* CdZnTe2 (P3m1): r2SCAN meta-GGA V/N 32 Å^3/atom
* LaLuAl2O6 (I-42m), -1% uniaxial strain along [110]: DFT (PBE) V/N 11 Å^3/atom
* tetragonal Sr₂RhO₄ (I4/mmm, #139): DFT (PBE) V/N 14 Å^3/atom
* tetragonal Mg₂HgSn₂S₅ (I4/mmm, #139): DFT (PBE) V/N 22 Å^3/atom